rev-vdW-DF2//r²SCAN+rVV10 run on Cl-covered Si(001)-2×1, strained by +1.5% in its plane, reaction SiH4(g) + Cl* → H* + SiH3Cl(g) (exchange with a surface group; the two bonds swap partners) at a surface Si atom, surface supercell of 2.44 nm² (remark: not checked against measurements) finished: activation barrier from the adsorbed state = 1.44 eV, transition-state energy relative to the separated reactants = 1.31 eV, reverse barrier height with respect to the products in their adsorbed state = 1.29 eV, maximum uphill energy along the full pathway through desorption, from any state to any later one = 1.44 eV